Calculated properties

With r²SCAN on r²SCAN+rVV10 geometries, we obtain for a C atom (in C6H16NSi; bonded to 2 H, N and C; one of 2 alike) of the adsorbed product of the step O-H* + SiMe3(NEt2) → O-SiMe2(NEt2)* + CH4 on am-SiO₂ with a surface OH concentration of 4.1 per nm² (adsorbate coverage of 0.69 per nm²) (remark: one small patch, and a learned potential made the glass; the surface is metastable, as it has a lower form; the product may have lower forms) a C Bader charge (ground state) of 0.39 e, a Q_Bader of C (final state, incl. core-hole charge) of -0.73 e, an adsorbate's uptake of Bader electrons in response to core ionisation (overstates the charge transfer) of 0.07 and an initial-state C 1s CLS range over like atoms (max − min) of 0.13 eV.